First-principles data

MgNb<sub>2</sub>MoB<sub>4</sub> in P3m1, #156 by r²SCAN → net magnetization 0.0 μ_B/atom
TlY<sub>2</sub>BiTa<sub>2</sub>O<sub>12</sub> in P2/c, #13 by r²SCAN → net magnetization 0.0 μ_B/atom
Zr<sub>2</sub>Ta<sub>2</sub>SiB<sub>6</sub> in P-6m2, #187 by r²SCAN → net magnetization 0.0 μ_B/atom
NbV<sub>2</sub>W<sub>7</sub> in P2/m, #10 by r²SCAN → net magnetization 0.0 μ_B/atom